LDA gives MgB2ZrO6 (R-3, #148) an energy of formation of -3.1 eV per atom.

PET-OMAD-S (machine-learned potential) predicts that PtAu3Sn4 (P2/m, #10) (remark: without LO-TO splitting) has a top optical phonon of 186 cm⁻¹.

PBEsol gives Zr2GeSiO8 (I-4) (-3.6% uniaxial strain along [001]) a lattice constant a of 4.850 Å, a lattice constant c of 10.12 Å, a density of 5.733 g/cm³, a mean distance to the nearest neighbour of 1.789 Å, a shortest distance from Ge to its first shell of neighbours of 1.769 Å and a longest distance from Ge to its first shell of neighbours of 1.769 Å.

PBEsol predicts that Y2MgSnO6 (P4/mmm) has an energy of formation of -2.6 eV per atom.

r2SCAN gives SrGaAl2Si (P-3m1) a lattice constant a of 4.167 Å, a lattice constant c of 15.45 Å, a density of 3.422 g/cm³, a mean distance to the nearest neighbour of 2.688 Å, a shortest distance from Al to its first shell of neighbours of 2.550 Å and a longest distance from Al to its first shell of neighbours of 2.952 Å.

PBEsol predicts that Sn6O (P-31c) has a volume of 23 Å³ per atom.

r2SCAN+D3(BJ) gives antifluorite Rb2Te (Fm-3m) a shear modulus (Hill average) of 5.41 GPa, a Young's modulus (Hill average) of 14.28 GPa, an elastic constant C11 of 20.89 GPa, an elastic constant C12 of 9.53 GPa and an elastic constant C44 of 5.23 GPa.

B3LYP predicts that ordered CdS0.6Se0.4 (R3m, #160) has a theoretical band gap of 2.0 eV.